DFT results

NiCuGe2 (space group Pnnm) was studied in PBE, where its calculated band gap equals 0.00 eV. zinc-blende AlAs (space group F-43m) (-3% biaxial strain in the (001) plane, other dimensions held) was studied in HSE06@PBE, where its calculated band gap equals 1.95 eV. When unstrained AlAs (zincblende, F-43m) is measured, the band gap is 2.15 eV (300 K, indirect, excitonic gap, photoluminescence). Within LDA, Mg2TiSiO6 (space group R3) is found to have a calculated band gap of 3.39 eV. AlBP2 (space group R3m) was studied in HSE06@PBE, where its calculated band gap equals 1.18 eV.